1. RbNaMnS3 (space group #2): HSE06 calculated band gap in one spin channel 3.09 eV
2. ZrTi2InB (space group #123): r2SCAN avg. Bader charge (Zr) 1.38 e, avg. Bader charge (Ti) 1.25 e, avg. Bader charge (In) -1.50 e, avg. Bader charge (B) -2.37 e
3. Cu8O8(NO3) (space group #42): r2SCAN magnetization M 0.05 Bohr magnetons per atom
4. K2NiF4-type calcium orthogermanate (space group #139): HSE06 calculated minimum direct energy gap 5.61 eV, bandgap calculated with spin–orbit coupling (SOC) 5.09 eV